Computed values

hexagonal CeCuPb (P63/mmc, No. 194), (10-10) face, terminated by half a layer of Ce, with CuPb beneath by r2SCAN => outward displacement of the outermost Ce atoms relative to the slab centre -0.30 angstrom
triclinic C16H15CdClN2O2S (P-1, No. 2), (010) face, H-terminated, with H (out of CH), C (out of CH), H, 3 H, H and 3 C beneath by r2SCAN+rVV10 => outward displacement of the outermost H atoms relative to the slab centre -0.08 angstrom
monoclinic Ba2P7Cl (P21/m, No. 11), (010) face, terminated by half a layer of P, with P, Ba2P3Cl, P, 2 P and P beneath by r2SCAN+rVV10 => outward displacement of the outermost P atoms relative to the slab centre 0.11 angstrom
orthorhombic CaMg2Rh (Pnma, No. 62), (011) face, CaMg-terminated, with Rh beneath by r2SCAN => outward displacement of the outermost Mg atoms relative to the slab centre -0.10 angstrom, outward displacement of the outermost Ca atoms relative to the slab centre -0.03 angstrom
tetragonal UNi2Ge2 (I4/mmm, No. 139), (103) face, Ni-terminated, with Ge beneath by r2SCAN => outward displacement of the outermost Ni atoms relative to the slab centre -0.58 angstrom
tetragonal AlTa2O6 (P42/mnm, No. 136), (001) face, TaO2-terminated, with AlO2 beneath by r2SCAN => outward displacement of the outermost Ta atoms relative to the slab centre -0.24 angstrom, outward displacement of the outermost O atoms relative to the slab centre 0.28 angstrom
monoclinic HgGeSe (C2/m, No. 12), (001) face, HgSe-terminated, with Ge beneath by r2SCAN+rVV10 => outward displacement of the outermost Se atoms relative to the slab centre -0.08 angstrom, outward displacement of the outermost Hg atoms relative to the slab centre 0.27 angstrom
chalcopyrite ZnSiAs2, (110) face, ZnSiAs2-terminated, with ZnSiAs2 beneath by r2SCAN => outward displacement of the outermost Si atoms relative to the slab centre -0.47 angstrom, outward displacement of the outermost Zn atoms relative to the slab centre -0.42 angstrom